Calculated properties

r²SCAN predicts that a (201) slab of Ti₃Hf₂C₄ (space group C2/m) has a surface energy of 2.34 J/m².

r²SCAN gives Al₄Au₄Ba (space group I4/m) a mass density of 9.05 g/cm³, a ΔE vs. competing phases of -1 meV per atom, a cohesive energy of the solid of 3.97 eV/atom and a density of states at the Fermi level of 0.18 per eV per atom.

r²SCAN0 gives ZrHf₁₄FeO₃₂ (space group P1) (remark: the magnetic order is undecided) a magnetization M of 0.08 μB/atom.

r²SCAN gives the (230) surface of Ag3AsS4 (space group Pmn21) (remark: perhaps lowered by a distortion) a surface energy of 0.23 J/m².

r²SCAN predicts that Sr23PbHf4O32 (space group Cmmm) has a mass density of 5.50 g/cm³, a ΔE vs. competing phases of 32 meV per atom and a cohesive energy of the solid of 5.79 eV/atom.

HSE gives WSc₂O₆ (space group P4₂/mnm) a theoretical band gap of 3.95 eV.

r²SCANh predicts that SnZn₈Mg₁₅Se₁₆S₈ (space group P1) has a formation energy from the elements of -1.28 eV/atom.

r²SCAN predicts that a (101) slab of CaSb₂Se₂F₄ (space group I4/mmm) (remark: perhaps lowered by a distortion) has a surface energy of 0.25 J/m².

r²SCAN predicts that Nb₃Se₄ (space group P6₃/m) (face: (1 0 1)) has a mean specific surface energy of the Wulff polyhedron of 0.67 J/m², an area fraction of the dominant facet family in the Wulff shape of 57 %, a particle flatness (Wulff model) of 1, an elongation of the Wulff shape of 1.26, a Wulff shape sphericity Ψ of 0.93 and an E_form (5 nm NP) of -0.908 eV/atom.

r²SCAN predicts that SnCuLa (space group P6₃/mmc) has a volume per atom of 25.2 Å³ per atom.

r²SCAN predicts that CeRhAsN (space group P4/nmm) has a magnetization M of 0.00 μB/atom.

r²SCAN gives AgYBaSe₃ (space group Cmcm) a formation energy from the elements of -1.81 eV/atom.